Relaxed structures from a DFT study of Zn on Hf's site near the interface of amorphous HfO2 on amorphous InGaZnO4

They can include metastable forms and reference structures, such as a clean host or a free molecule. Learned potentials proposed many of the starting structures, and made any amorphous part.

A periodic cell (Ga40Hf79In40O320Zn41), relaxed in HSE06:
520
Lattice="11 11 0 -11 11 0 0 0 26.3517" pbc="T T T"
O -4.931 8.404 0.045
O -3.109 12.011 0.023
O 6.113 8.461 0.22
In 1.765 9.369 0.239
O 0.214 1.265 0.347
In 1.696 20.275 0.287
O 4.445 5.801 0.424
O -5.874 11.099 0.428
O 5.298 11.141 0.367
O 4.406 16.693 0.369
O -7.537 8.259 0.613
O 3.496 8.353 0.635
Ga 0.897 15.305 0.685
Ga 0.887 4.442 0.752
In -1.453 13.137 0.838
O -0.623 16.515 0.841
In -1.546 2.349 0.935
O -0.621 5.734 0.913
Zn -5.895 13.03 0.978
Zn 5.243 13.038 0.997
O 0.178 8.095 1.123
O 0.272 18.827 1.129
O -3.355 9.776 1.486
Zn 6.941 7.369 1.6
O 7.731 9.961 1.569
O -3.802 5.57 1.731
Zn -3.992 7.67 1.651
O -3.788 16.363 1.66
In -6.211 9.597 1.781
In 4.952 9.626 1.768
O 1.864 5.585 1.904
In -1.281 9.639 1.888
O 0.801 10.371 1.854
In 1.951 12.087 1.851
O 1.903 16.344 1.93
In -1.297 20.347 1.866
O 0.715 21.159 1.949
Zn -3.775 11.604 1.99
In -9.414 12.116 1.952
O 0.782 13.842 1.964
O -7.497 13.104 2.143
In 3.699 17.596 2.121
O 0.927 3.174 2.199
In 3.654 6.675 2.171
Zn 7.352 11.697 2.203
O 3.695 13.2 2.201
O 6.712 13.516 2.167
Ga -1.968 16.465 2.212
Ga -1.984 5.653 2.269
O -4.46 13.412 2.337
O -2.2 7.559 2.384
O -2.26 18.392 2.36
Ga 0.669 6.912 2.47
Ga 0.734 17.706 2.516
O -1.746 11.852 2.597
O -1.766 14.621 2.64
O -1.742 3.837 2.664
O -5.663 7.802 2.769
O 5.367 7.784 2.798
O -7.833 10.447 2.779
O 3.289 10.515 2.765
O 9.228 12.142 2.819
Zn -4.884 15.214 2.845
Zn 2.854 3.769 2.91
Zn 3 14.83 2.892
Zn 6.253 15.233 2.859
O 2.021 7.95 3.109
O 2.062 18.779 3.132
O 4.446 4.888 3.426
O -5.177 10.873 3.358
O 5.891 10.92 3.429
Ga -9.304 9.578 3.55
O 4.568 15.936 3.453
Ga 1.722 9.725 3.562
Zn -6.845 11.947 3.637
O -0.51 16.876 3.614
O -0.49 6.091 3.684
Zn 4.244 11.967 3.731
Zn -2.929 13.446 3.785
In 0.122 14.799 3.773
In 0.097 4.046 3.911
O -0.724 9.371 3.949
Zn 8.345 13.578 3.968
O -0.816 20.266 3.958
O -9.833 11.641 4.097
O 1.26 11.651 4.103
In -1.935 18.573 4.549
O -3.315 6.03 4.573
In -1.893 7.688 4.566
In 10.161 11.316 4.594
In -0.792 11.415 4.592
O 2.014 15.048 4.557
O -3.365 16.983 4.552
O 1.998 4.086 4.676
In -5.213 7.167 4.717
In 5.78 7.202 4.755
Ga -4.194 10.406 4.808
O 3.688 6.876 4.946
Ga 6.842 10.388 4.889
O -3.763 8.674 4.978
O 7.252 8.651 5.032
O -4.253 14.268 5.027
O 6.828 14.28 5.012
O 3.7 17.836 4.998
O -0.858 2.781 5.23
O -2.84 11.692 5.199
O -0.744 13.621 5.205
O 8.198 11.62 5.337
O -8.948 9.437 5.407
O 2.139 9.514 5.42
O -7.278 12.669 5.372
O 3.763 12.765 5.41
In 3.649 4.882 5.552
In 3.645 15.835 5.556
Ga -3.728 4.826 5.899
Ga -3.768 15.8 5.895
Zn -5.592 13.144 6.041
Ga -8.003 8.037 6.14
Ga 3.005 8.064 6.117
In -9.003 11.632 6.076
In 2.038 11.652 6.101
Zn 5.478 13.162 6.062
O -5.358 5.595 6.317
O 5.623 5.621 6.318
O -5.03 11.095 6.318
O 5.956 11.096 6.358
O -1.114 7.547 6.516
O -0.026 10.753 6.498
O -1.097 18.489 6.473
O -0.035 21.747 6.505
O -6.27 8.494 6.751
O 4.739 8.484 6.764
Zn 0.378 8.817 6.783
Zn 0.362 19.793 6.764
Ga -0.388 3.086 6.981
Ga -0.358 14.053 6.951
Ga -3.277 11.983 7.06
Ga 7.741 11.963 7.143
O -2.676 4.9 7.42
O 1.804 7.46 7.351
O 0.061 15.765 7.444
O -2.688 15.888 7.395
O 1.799 18.448 7.383
O 0.052 4.798 7.473
Ga -6.142 10.17 7.467
Ga 4.863 10.155 7.502
O 0.98 1.94 7.604
O 3.292 4.544 7.579
Ga -1.265 6.122 7.618
O 1.004 12.929 7.61
O 3.28 15.528 7.576
Ga -1.257 17.082 7.594
Zn -5.461 6.973 7.716
Zn 5.538 6.971 7.744
O -7.889 10.727 7.696
O 3.132 10.747 7.73
O -4.543 13.252 7.689
O 6.48 13.252 7.722
O -1.805 2.174 7.812
O -1.813 13.171 7.751
Zn 1.741 5.64 8.072
O -2.564 10.607 8.059
O 8.455 10.596 8.14
Zn 1.734 16.628 8.087
In -0.623 11.389 8.422
In 10.398 11.393 8.447
O -3.826 7.304 8.685
O 7.175 7.28 8.711
O 0.576 20.536 8.844
In -3.207 3.468 8.945
O 0.579 9.541 8.853
In -3.212 14.453 8.916
O -5.276 10.433 9.04
O 5.741 10.411 9.069
Zn 2.01 2.272 9.169
Ga -8.645 10.006 9.249
Zn 2.028 13.271 9.169
Ga 4.185 4.546 9.261
O 4.501 6.446 9.286
In -3.468 9.216 9.256
In 7.547 9.185 9.295
Ga 2.357 10.009 9.263
Ga 4.195 15.547 9.261
O 4.507 17.448 9.266
O -0.771 17.667 9.334
O -0.782 6.682 9.366
Zn -5.517 12.413 9.447
Zn 5.503 12.402 9.468
O -7.089 13.699 9.561
O 3.935 13.696 9.552
O -7.387 8.915 10.004
O 3.609 8.907 10.013
O -4.91 15.478 10.005
O 6.102 15.496 10.008
O 2.383 5.41 10.121
Ga -0.128 8.344 10.085
O 2.397 16.412 10.118
Ga -0.117 19.324 10.067
O -8.868 11.474 10.282
O 2.146 11.477 10.291
O -3.829 12.955 10.273
O 7.175 12.968 10.308
O -0.906 11.917 10.383
O 10.09 11.906 10.412
In -4.676 6.612 10.536
Ga 3.151 18.148 10.547
In 6.312 6.592 10.561
Ga 3.141 7.143 10.561
O -1.756 9.045 10.597
O -2.008 14.964 10.597
O -1.737 20.003 10.617
O -2.033 3.972 10.66
Ga -1.4 5.695 10.814
Ga -1.397 16.689 10.783
O 1.355 13.77 10.946
O 1.334 2.762 10.958
O 1.367 7.897 11.082
O -4.545 8.788 11.077
O 6.463 8.766 11.102
Ga 4.902 9.847 11.094
Ga -6.107 9.865 11.089
O 1.377 18.904 11.068
O -5.987 11.691 11.299
O 5.026 11.672 11.309
In -2.667 11.683 11.355
In 8.332 11.688 11.39
Ga 1.682 4.42 11.632
O -2.847 6.458 11.624
Zn -10.367 11.595 11.57
Zn 0.64 11.603 11.552
In -7.647 12.849 11.583
In 3.38 12.854 11.568
Ga 1.701 15.422 11.635
O -2.844 17.425 11.623
Zn -4.232 14.361 11.686
Zn 6.823 14.388 11.71
O -0.022 5.207 11.926
O -6.45 6.744 11.882
O 4.529 6.73 11.892
O -0.018 16.209 11.896
O 3.444 3.916 12.182
O 3.489 14.922 12.153
In -1.127 3.248 12.508
In -2.434 8.461 12.537
In -1.138 14.252 12.455
O 0.256 9.936 12.552
In -2.424 19.445 12.552
O 0.268 20.948 12.582
O -6.788 9.436 12.768
O 4.222 9.412 12.772
Ga 4.447 5.212 12.895
O -3.071 13.183 12.877
O 7.945 13.175 12.921
Ga 4.479 16.219 12.879
Ga 1.024 8.313 12.961
O -2.93 10.522 12.995
O 8.099 10.511 13.029
Ga 1.037 19.324 12.95
O -4.832 15.523 13.149
O -0.24 1.548 13.208
O -0.241 12.565 13.17
O 6.206 15.545 13.166
O -8.376 12.019 13.34
O 2.617 12.01 13.296
O 1.983 6.677 13.45
O -0.639 7.479 13.369
Zn -5.496 8.253 13.428
O 1.999 17.691 13.421
O -0.623 18.481 13.355
Zn 5.512 8.252 13.47
O 1.104 3.896 13.623
O 1.155 14.917 13.578
Zn -3.259 16.797 13.709
Zn -3.244 5.833 13.77
O 7.218 7.637 13.838
O -3.785 7.663 13.843
Zn -0.742 10.727 13.936
O -1.64 4.615 14.022
Zn 10.256 10.715 13.975
O -1.614 15.612 13.982
Zn 3.259 10.321 14.123
Hf 0.219 16.729 14.12
Hf 0.209 5.726 14.151
Zn -7.747 10.316 14.155
Hf 1.416 13.117 14.438
Hf 1.398 2.1 14.486
Hf -3.586 11.99 14.601
Hf 7.429 11.967 14.645
O 4.247 5.503 14.723
O 1.836 8.842 14.724
O 4.264 16.504 14.705
O 1.842 19.851 14.719
O 5.661 13.246 15.054
O -5.355 13.264 15.072
Hf 2.997 18.132 15.222
Hf 2.981 7.126 15.254
O -6.28 8.214 15.278
O 4.708 8.192 15.309
O -2.056 10.896 15.366
O 8.956 10.874 15.427
Hf -5.332 15.239 15.408
Hf 5.676 15.224 15.387
O 0.651 11.309 15.487
O -10.358 11.294 15.552
O -3.668 5.215 15.749
O -4.932 10.836 15.681
O 6.081 10.816 15.707
O -2.569 13.366 15.696
O -3.657 16.195 15.661
O 1.641 5.66 15.833
O 8.428 13.34 15.771
O 2.867 13.599 15.812
O 1.653 16.67 15.801
O -0.797 5.996 15.947
O -8.14 13.6 15.853
O 0.091 13.784 15.91
O -0.787 17.012 15.911
O 0.074 2.754 15.97
O 3.331 10.732 16.027
O -7.689 10.726 16.09
Hf -1.794 4.244 16.223
Hf -1.811 15.276 16.178
Hf -6.483 12.248 16.513
Hf -1.008 12.156 16.547
Hf 4.516 12.249 16.499
Hf -1.014 1.12 16.642
Hf -5.108 9.023 16.697
Hf -9.676 9.711 16.713
Hf 1.31 9.729 16.681
Hf 5.842 9.017 16.752
O -3.432 8.05 16.881
O 7.552 8.088 16.928
O 2.419 7.844 17.121
O -0.171 8.244 17.131
O 2.457 18.859 17.078
O -0.162 19.238 17.167
O 5.347 15.209 17.302
O -5.611 15.276 17.345
Hf 1.754 14.307 17.449
Hf 0.633 17.382 17.442
Hf 1.76 3.329 17.489
Hf 0.618 6.397 17.47
O -0.116 15.323 17.634
O -0.111 4.309 17.674
O -5.844 7.376 17.84
O -0.532 10.591 17.78
O 5.122 7.382 17.896
O 10.45 10.562 17.876
O -2.689 15.622 17.944
O -2.67 4.553 17.989
O 5.839 12.43 18.015
O -5.153 12.467 18.015
Hf -4.189 6.055 18.102
Hf -1.94 8.746 18.111
Hf -1.947 19.752 18.143
O 3.457 13.237 18.223
Hf -4.252 17.086 18.185
O 2.247 10.234 18.322
O -1.673 12.979 18.271
O -7.532 13.255 18.258
O -1.654 1.919 18.393
O -5.875 9.904 18.437
O -8.83 10.181 18.432
O 5.084 9.894 18.481
O -3.04 10.394 18.529
O 2.114 16.075 18.522
O 2.115 5.119 18.558
O 7.964 10.381 18.622
O 1.016 12.929 18.616
O 1.047 1.954 18.678
Hf -7.333 8.438 18.919
Hf 3.532 8.47 18.983
Hf 5.21 14.176 19.119
O -2.841 7.143 19.15
Hf -5.8 14.201 19.156
O -2.864 18.193 19.21
Hf -1.138 3.718 19.344
O -0.401 6.083 19.334
Hf -1.181 14.776 19.287
O -0.386 17.101 19.322
O 1.782 18.62 19.523
O -5.129 5.239 19.637
O 1.642 7.732 19.643
Hf -1.326 11.411 19.602
Hf 2.539 11.814 19.643
Hf 6.287 11.22 19.728
Hf -4.668 11.264 19.699
Hf -8.437 11.843 19.691
O -5.152 16.258 19.714
Hf 9.634 11.349 19.754
O -1.023 8.959 19.948
O -0.981 19.954 20.037
O 6.825 13.438 20.145
O -4.167 13.477 20.139
O -6.444 12.248 20.342
O 4.53 12.257 20.33
Hf 1.387 5.736 20.39
Hf 1.405 16.676 20.354
O -2.372 15.779 20.512
O -2.338 4.716 20.568
O 4.204 7.539 20.621
O -6.655 7.577 20.589
O -7.934 9.831 20.572
O 2.938 9.887 20.589
O 0.499 11.154 20.59
O 0.445 3.99 20.734
O -10.475 11.102 20.665
O -1.315 13.19 20.726
O 4.133 14.831 20.725
O 0.429 14.984 20.703
Hf 0.995 20.032 20.714
O -6.829 14.805 20.811
O -1.316 2.151 20.863
Hf -1.728 6.641 20.903
O -2.887 11.166 20.884
Hf -1.727 17.707 20.915
Hf 0.786 9.091 21.005
O 8.042 11.094 21.009
O 2.256 12.972 21.335
O -4.981 9.912 21.395
O 5.849 9.87 21.354
O -8.727 12.957 21.397
Hf 4.713 16.695 21.535
Hf 4.66 5.716 21.624
O 0.176 7.016 21.726
Hf -3.479 14.539 21.702
Hf 7.524 14.463 21.721
O 0.215 18.067 21.662
O -3.087 7.818 21.791
Hf 0.371 13.177 21.842
O 2.591 17.026 21.922
O -3.059 18.872 21.906
Hf 0.391 2.203 21.959
O 2.535 5.901 22.013
O -4.453 5.168 22.232
Hf -6.697 9.219 22.175
Hf 4.099 9.192 22.236
Hf -3.027 9.763 22.347
Hf -6.88 13.329 22.349
Hf 4.103 13.324 22.26
O -4.477 16.195 22.285
Hf 7.567 9.781 22.526
O 2.053 8.68 22.6
O -0.916 9.525 22.552
O 1.801 19.874 22.581
O -6.954 11.209 22.788
O 4.064 11.215 22.804
O 6.113 13.412 22.837
O -1.984 16.641 22.792
O -2.014 5.694 22.859
O -4.843 13.412 22.858
O -5.853 7.354 23.004
O 5.041 7.363 23.035
O 4.142 15.29 23.141
O 4.15 4.284 23.239
O 9.588 9.736 23.193
O -2.311 13.909 23.219
O -2.395 2.937 23.353
O 0.626 11.774 23.417
Hf 1.526 17.974 23.435
O 0.359 3.413 23.548
Hf -3.738 6.729 23.488
Hf 1.552 6.955 23.475
O 0.413 14.336 23.478
Hf -3.688 17.667 23.547
O 0.613 0.89 23.569
Zn 0.486 21.016 23.74
O -3.723 8.764 24.042
O 8.792 10.694 23.95
O -2.463 11.127 23.96
O 7.084 8.622 24.22
O 3.263 13.101 24.216
O -7.725 13.081 24.333
Hf -1.29 15.382 24.319
Hf -1.309 4.443 24.365
O -7 9.195 24.354
Hf -0.581 10.404 24.361
O 6.364 11.22 24.378
O 4.034 9.309 24.473
O -4.873 11.283 24.548
Hf -3.683 12.952 24.542
O 0.151 16.938 24.494
O 0.097 6.062 24.598
O 2.993 17.325 24.625
O 3.012 6.42 24.713
Hf 7.166 13.159 24.673
O -5.096 5.822 24.822
Hf -6.907 11.18 24.815
Hf 4.255 11.268 24.815
O 0.644 8.655 24.9
O -5.059 16.862 24.881
O 0.75 19.424 24.915
Hf 1.244 13.031 24.95
Hf 1.219 2.075 25.116
Hf 4.003 15.362 25.108
Hf 4.014 4.428 25.209
O -2.425 17.181 25.188
O -2.515 6.396 25.252
Hf -6.398 7.418 25.261
Hf 4.692 7.491 25.299
O 5.484 13.942 25.612
O -2.718 14.507 25.609
O -2.802 3.697 25.705
Hf -3.714 10.003 25.736
O -1.704 9.262 25.846
Hf 7.48 9.996 25.815
O -5.442 14.12 25.76
Hf -0.787 18.193 25.842
O -0.276 3.513 25.941
Hf -0.83 7.322 25.866
O -8.684 11.138 25.867
O -0.156 11.768 25.893
O -0.22 14.294 25.884
O 2.274 3.753 26.019
O 2.285 14.674 25.96
O 2.469 11.398 26.061
O -1.769 19.936 26.104
Zn -3.985 5.145 26.242
O 8.086 12.063 26.181
Zn -4.114 15.749 26.204
